Computed values

Crystal  Symmetry  System  Method  N adsorption energy (HSE06+D4) [eV]  O adsorption energy (HSE06+D4) [eV]  Nitrogen adsorption energy minus oxygen adsorption energy using HSE06 with the D4 dispersion correction [eV]
Ni$_{5}$CuZn$_{2}$N  #123  (001) surface, slab: large  the study of adsorption in HSE06+D4 (starting from r2SCAN's structures)  -1.58  -0.69  -0.88